Crystal & Space group & System & Functional & Longest O–X distance (X = first-shell neighbor) [Å] & Relative volume change [%] \\
\hline
SO$_2$ & P2$_1$, #4 & at a pressure of 6 GPa & HSE06+D3 & 1.426 & -29.52 \\